Simulation summary

| Crystal | Symmetry | Method | Volume per atom [Å3/atom] |
|---|---|---|---|
| LiCu₂SbS₄ | #82 | HSE06 | 20.2 |
| CdZn₂S₂Se | #44 | SevenNet-l3i5 (machine-learned potential) | 23.1 |
| ZrMo₃Se₂Te₆ | #156 | BEEF-vdW | 26.8 |
| hcp MoH | - | r2SCAN | 8.7 |